Simulation summary

r²SCAN run on VScF6 (space group Fm-3m), neutral F monovacancy, 32-atom host supercell finished: mean outward shift of the defect site's first shell of neighbours = 0.062 Å, largest shift of a host atom = 0.232 Å
r²SCAN run on alpha-Y2NCl3, neutral Cl monovacancy (3-fold site), 24-atom host supercell finished: mean outward shift of the defect site's first shell of neighbours = -0.014 Å, largest shift of a host atom = 0.159 Å
r²SCAN run on Al6AuBa (space group P4/mmm), neutral Au-on-Al antisite (5-fold site), 32-atom host supercell finished: mean outward shift of the defect site's first shell of neighbours = -0.069 Å, largest shift of a host atom = 0.097 Å
HSE run on KBiSSe (space group R3m), neutral S vacancy, 28-atom cell finished: mean outward shift of the defect site's first shell of neighbours = -0.020 Å, largest shift of a host atom = 0.189 Å
GGA-PBEsol run on Na2CoSe2 (space group Ibam), neutral Se-on-Co antisite, 30-atom cell (remark: not the ground state; doubtful) finished: mean outward shift of the defect site's first shell of neighbours = 0.405 Å, largest shift of a host atom = 1.341 Å
r²SCAN run on FeLiO3 (space group R-3), neutral Li monovacancy, 40-atom host supercell finished: mean outward shift of the defect site's first shell of neighbours = 0.044 Å, largest shift of a host atom = 0.105 Å
r²SCAN run on Co5Ru3Si8 (space group R3), neutral Co monovacancy (next to 7 Si), 32-atom host supercell finished: mean outward shift of the defect site's first shell of neighbours = -0.055 Å, largest shift of a host atom = 0.164 Å
r²SCAN run on BiFeO4 (space group Cmmm), neutral O monovacancy (4-fold site), 24-atom host supercell (remark: doubtful: the cell, or its vacuum, may be too small for this result) finished: mean outward shift of the defect site's first shell of neighbours = -0.268 Å
r²SCAN run on ZrPdNiSn (space group F-43m), neutral Ni-on-Sn antisite, 32-atom cell finished: mean outward shift of the defect site's first shell of neighbours = -0.082 Å, largest shift of a host atom = 0.415 Å
r²SCAN run on Al2CuPt (space group Fm-3m), neutral Pt monovacancy, 32-atom host supercell finished: mean outward shift of the defect site's first shell of neighbours = -0.075 Å, largest shift of a host atom = 0.075 Å
r²SCAN run on Nb2Ba3S7 (space group I4/mmm), neutral Ba monovacancy (12-fold site), 24-atom host supercell finished: mean outward shift of the defect site's first shell of neighbours = 0.013 Å, largest shift of a host atom = 0.056 Å
HSE run on Sn2Pb3S4Se (space group Imm2), neutral Sn monovacancy (site 2 of 2), 30-atom host supercell finished: mean outward shift of the defect site's first shell of neighbours = 0.200 Å, largest shift of a host atom = 0.318 Å
rVV10 run on Pb4S3Se (space group Pmm2), neutral Se monovacancy, 32-atom host supercell finished: mean outward shift of the defect site's first shell of neighbours = -0.124 Å, largest shift of a host atom = 0.248 Å
r²SCAN run on Ba4SeTe3 (space group Pmmm), neutral Ba monovacancy (site 3 of 3), 32-atom host supercell finished: mean outward shift of the defect site's first shell of neighbours = 0.097 Å, largest shift of a host atom = 0.259 Å
r²SCAN run on TaNiSr2O6 (space group I4/m), neutral Ta-on-Sr antisite, 40-atom host supercell finished: mean outward shift of the defect site's first shell of neighbours = -0.246 Å, largest shift of a host atom = 0.572 Å
r²SCAN run on Al2AgCo2 (space group R3m), neutral Co monovacancy (next to 6 Al and 6 Co), 35-atom host supercell finished: mean outward shift of the defect site's first shell of neighbours = 0.007 Å, largest shift of a host atom = 0.219 Å
r²SCAN run on HgBa2AsSb (space group P-1), neutral Ba monovacancy (8-fold site), 30-atom host supercell finished: mean outward shift of the defect site's first shell of neighbours = 0.017 Å, largest shift of a host atom = 0.256 Å
r²SCAN run on ZrNbMoIr (space group F-43m), neutral Nb-on-Zr antisite, 32-atom cell finished: mean outward shift of the defect site's first shell of neighbours = -0.032 Å, largest shift of a host atom = 0.043 Å
r²SCAN run on SnSi15 (space group P3m1), neutral Si monovacancy (site 2 of 15), 64-atom host supercell finished: mean outward shift of the defect site's first shell of neighbours = -0.301 Å, largest shift of a host atom = 0.805 Å
r²SCAN run on tavorite FeLiSO4F (space group P-1), neutral S monovacancy, 32-atom host supercell (remark: doubtful) finished: mean outward shift of the defect site's first shell of neighbours = 0.106 Å, largest shift of a host atom = 2.280 Å
r²SCAN run on C15 Rh2Ca, neutral Ca monovacancy, 24-atom host supercell finished: mean outward shift of the defect site's first shell of neighbours = -0.025 Å, largest shift of a host atom = 0.359 Å
r²SCAN run on YNiGa (space group Pnma), neutral Y vacancy, 24-atom cell finished: mean outward shift of the defect site's first shell of neighbours = -0.030 Å, largest shift of a host atom = 0.294 Å
r²SCAN run on Mg4Bi3 (space group I-43d), neutral Mg vacancy, 28-atom cell finished: mean outward shift of the defect site's first shell of neighbours = -0.002 Å, largest shift of a host atom = 0.169 Å
r²SCAN run on BaMg2As2O8 (space group R-3), neutral Ba vacancy, 52-atom cell finished: mean outward shift of the defect site's first shell of neighbours = 0.112 Å, largest shift of a host atom = 0.189 Å